First-principles data

amorphous InGaZnO4 (cooled at 270 K/ps), O atom (bonded to 1 In, 1 Ga and 1 Zn at 1.85 to 2.07 Å), defect-free, quenched sample 3 / LAK on r2SCAN geometries (remark: such values missed their lab check; a learned potential made the glass) / oxygen-17 quadrupolar coupling C_Q 4.33 MHz